DFT results

| Formula | System | Method | Remark | Thermochemical onset at 0 K [eV] |
|---|---|---|---|---|
| dissociative ionization of gaseous GeH2(OH)2 into GeH(OH)2 + H⁺ + 2 e⁻ by electron impact | - | ωB97M-V//ωB97X-D3(BJ) | not checked against measurements | 16.92 |
| electron-impact ion-pair formation from gas-phase Ir(OAc)3 yielding Ir(OAc)2⁺ and OAc⁻ | - | r²SCAN-D4//ωB97X-D3(BJ) | not checked against measurements | 8.10 |
| gas-phase dissociative ionization e⁻ + nBuOH → CH2CH2OH + C2H5⁺ + 2 e⁻ | parent molecule: 1-butanol | PBE0-D3(BJ)//ωB97X-D3(BJ) | - | 11.75 |
| ion-pair production in the gas phase (e + RhBr4 → RhBr3⁺ + Br⁻ + e) | - | B2GP-PLYP-D3(BJ)//ωB97X-D3(BJ) | not checked against measurements; a ground state's spin is unsure | 7.73 |
| I⁻ production by DEA to gas-phase SbH2I with SbH2 as the neutral fragment | - | B2GP-PLYP-D3(BJ)//ωB97X-D3(BJ) | not checked against measurements | -0.81 |
| gas-phase dissociative ionization e⁻ + Ta(vinyl)Cl4 → TaCl4⁺ + C2H3 + 2 e⁻ | - | PBE0-D3(BJ)//ωB97X-D3(BJ) | not checked against measurements | 9.82 |
| reaction CHI2(g) + e⁻ → CI2⁺(g) + H(g) + 2e⁻ | - | B2GP-PLYP-D3(BJ)//ωB97X-D3(BJ) | not checked against measurements | 11.86 |
| the gas-phase dissociative ionization e⁻ + InHEt → InEt + H⁺ + 2 e⁻ | - | r²SCAN-D4//ωB97X-D3(BJ) | not checked against measurements | 15.18 |
| the gas-phase ion-pair formation e⁻ + ZrH3(SH) → ZrH3⁺ + SH⁻ + e⁻ | - | PBE0-D3(BJ)//ωB97X-D3(BJ) | not checked against measurements | 9.25 |
| gas-phase ion-pair formation e⁻ + Hf(OMe)4(PH3) → Hf(OMe)3(PH3)⁺ + OCH3⁻ + e⁻ | - | B2GP-PLYP-D3(BJ)//ωB97X-D3(BJ) | not checked against measurements | 7.95 |
| ion-pair production in the gas phase (e + MoOCl → MoO⁺ + Cl⁻ + e) | - | CCSD(T)//ωB97X-D3(BJ) | not checked against measurements; some of this molecule's thresholds have a large triples correction; a ground state's spin is unsure | 8.64 |
| gas-phase dissociative ionization e⁻ + SiMe(OMe)3 → SiMe(OMe)2 + OCH3⁺ (rearranged) + 2 e⁻ | - | r²SCAN-D4//ωB97X-D3(BJ) | not checked against measurements | 12.34 |